Calculated properties

C₈H₁₄O₆Te₂ (No. 2) was studied in HSE06+D3, where its calculated minimum vertical band gap equals 5.163 eV.
K₃CeSb₂S₈ (No. 14) was studied in LDA, where its net magnetic moment μ equals 0.07 μB/atom.